Computed values

| crystal | symmetry | case | method | remark | result |
|---|---|---|---|---|---|
| CoAl | - | (110) film, about 8 Å thick, with Ga for the outermost Al | GGA-PBEsol | - | density of electronic states g(E) within roughly 0.2 eV on either side of the Fermi level 0.717 states/eV per atom |
| silver gallium telluride | I-42d | tin dopant on a gallium site (Sn_Ga), on 1 of 8 sublattice sites | PBE0 | doubtful | total magnetic moment per cell 1 Bohr magnetons |
| CuO2Zn | - | (110) thin film, ~8 Å slab cut parallel to {110} of the tetragonal parent structure, with Ge occupying the outermost Cu sites | GGA-PBEsol | - | highest spin magnetic moment among all atomic sites 0.538 Bohr magnetons |
| perovskite calcium titanate | Pnma | (001) surface plane, 5.3 Å thin film | GGA-PBEsol | - | E_vac − E_CBM 2.97 eV |